First-principles data

The (100) surface of Sb4O5I2 [P21/c] was studied in r2SCAN+rVV10, where its valence band maximum below the vacuum level equals 6.42 eV.